When the (001) facet of BaIr4Sc4 (P4/nmm) is calculated with r2SCAN, the work function φ is 2.14 eV.

When the (110) facet of CsCl-type lithium auride (Pm-3m) (slab: large) is calculated with r2SCAN, the hydrogen adsorption energy calculated with the r²SCAN functional is -0.06 eV, the sulfur adsorption energy calculated with the r²SCAN functional is -1.24 eV and the hydrogen adsorption energy minus sulfur adsorption energy with the r2SCAN meta-GGA functional is 1.17 eV.